- Zn4STe3 [Pmm2]: Stillinger-Weber (force field) bulk modulus K 73 GPa
- La2Au4AgPb [R-3m], ε_biax = -3% in the (10-10) plane, all other strains zero: GGA-PBE calculated bandgap 0.00 eV
- Bi2FeAlO6 [R3]: DFT-LDA (remark: doubtful: it includes the strain energy of another functional's geometry) ΔHf -1.79 eV per atom
- Ba2ZrPbO6 [P4/mmm], -1.5% biaxial strain in the (001) plane: GGA-PBEsol (remark: doubtful: the gap is so narrow that the bands may be inverted) effective mass of electrons 0.16 m0